First-principles data

Within GGA-PBEsol, the band of the bend of OH bonded to Si (2 modes per cell) at the reacting site after the step Hf-O-H* + GaMe3 → Hf-O-GaMe2* + CH4 (earlier: HfCl4 binds at O-H and loses Cl as HCl, then H2O replaces the grafted group's Cl with OH, releasing HCl (three times)) on α-cristobalite SiO2(101) with 4.9 single silanols per nm² (1.6 nm² cell) (remark: not checked against measurements; the product may have lower forms; rough, from few k-points) is found to have an infrared intensity (per cell, summed over both in-plane directions) of 27 km/mol.
Within PBEsol on HSE06 geometries, a Li–Li defect pair (Li_Al–Li_Al) in AlN (charge -1, spin 1/2, about C1 symmetry, nucleus: N with 4 Al at 1.89 to 1.90 Å, 2.83 Å from the atom with the most spin) (remark: the ground state is unsure) is found to have an isotropic ¹⁴N hyperfine coupling a of 5.29 MHz, an axial ¹⁴N hyperfine coupling b (A∥ = a + 2b) of 1.72 MHz, a quadrupole coupling eQVzz/h of ¹⁴N of 0.12 MHz and a net spin on the atom (in its Voronoi cell) of 0.033 electrons.
Within HSE, a Cl substitutional on O (Cl_O) in ordered Mg0.5Zn0.5O (Pmc21, orthorhombic) (ordered alloy structure, 2a position with a local environment of 2 Mg and 2 Zn, site–neighbour distances averaging 1.98 Å) is found to have a distance from the Cl atom to its nearest neighbour, Mg (charge +1) of 2.37 Å and a displacement of the Cl atom from the lattice site (charge +1) of 0.11 Å.
An ordered monolayer of the sulfonic acid C6H6O3S (R-SO3H → RSO3* + ½ H2, R = phenyl) on bare (111)-oriented nickel surface (3.85 × 10¹⁴ molecules/cm², 2 per cell) was studied in r2SCAN+rVV10 on rev-vdW-DF2 geometries (remark: not checked against measurements; uncertain by about 0.2 μB), where its change in the ferromagnetic slab's spin moment on coating equals 0.2 μB per molecule.
Within r2SCAN+rVV10//rev-vdW-DF2, the reaction Al(CH3)Cl* → AlCl* + CH3* on Rh(100) (remark: this method puts whole depositions too far uphill) is found to have a reaction energy (each species adsorbed separately) of -0.48 eV.
Within B3LYP-D4/C-PCM with 12 explicit outer waters, [Ni(NH3)6]³⁺(aq) (octahedral, S = 1/2) is found to have a mean bond length from Ni to ammonia of 2.034 Å, a number of hydrogen bonds donated to the outer waters of 8 and a number of hydrogen bonds accepted from the outer waters of 0.00.
A surface O atom (bonded to 2 Ta, and to Hf of the adsorbate; 2.9 Å below the adsorbate-free surface's top heavy atom) beside intact adsorbed HfCl4 on amorphous Ta2O5 with 4.7 OH per nm² (coverage 0.79 per nm²) was studied in r2SCAN on r2SCAN+rVV10 geometries (remark: one small patch, and a learned potential made the glass; the surface is metastable, as it has a lower form), where its Bader charge of O (ground state) equals -1.25 e and its Bader charge of O (with the core hole, counting its charge) equals -0.78 e.
Within HSE06 + one-dimensional multiphonon theory, interstitial Fe in monoclinic HfO2 (P21/c) (net spin 4 μB at charge +2 and 3 μB at charge +1) (remark: other routes probably dominate; depends on where the coupling is taken; such values missed their lab check badly, and real capture can be far faster) is found to have a direct multiphonon capture cross-section at 300 K (electron capture at charge +2) of 3.3e-22 cm², a direct multiphonon capture cross-section at 150 K (electron capture at charge +2) of 1.3e-22 cm², a direct multiphonon capture cross-section at 450 K (electron capture at charge +2) of 1.3e-21 cm², a direct multiphonon capture coefficient at 300 K (electron capture at charge +2) of 3.1e-15 cm³/s and an activation energy of the capture cross-section near 300 K (electron capture at charge +2) of 0.07 eV.